We ran optB88-vdW//rev-vdW-DF2 on the reaction of adsorbed HCl with adsorbed O to give adsorbed OH and adsorbed Cl on Ru(0001) pre-covered with 9.8 O atoms per nm² (1.02 nm² surface supercell) (remark: the same calculation in rev-vdW-DF2 missed its lab check on clean surfaces' barriers; the clean surface's value is doubtful) and found that its ΔETS relative to the clean surface (gas-phase reference for both) is 0.86 eV.